1. clean Si(001)-2×1, band of the scissor of PH2 bonded to Ge (one mode per cell) at the reacting site after the step PH3(g) → PH2* + H* (at the two atoms of one dimer (bare Ge and bare Ge)), 2.4 nm² cell: DFT (PBEsol) (remark: the product may have lower forms) band position (harmonic approximation) 1029 1/cm
2. amorphous SiO$_2$ surface model (OH coverage = 4.1 nm⁻²), band of the antisymmetric Si-O stretch of OH bonded to Si (mixed with the bend of OH bonded to Si; motion of the slab's own bonds; one mode per cell) at the reacting site after the step O-H* + SiMe3Cl → O-SiMe3* + HCl, 1.5 nm² cell: r²SCAN+rVV10 (remark: such values missed their lab check in r2SCAN+rVV10; one small patch, and a learned potential made the glass; the product may have lower forms) band position (harmonic approximation) 1041 1/cm, harmonic frequency ω of the deuterated analog (D for H) 1002 1/cm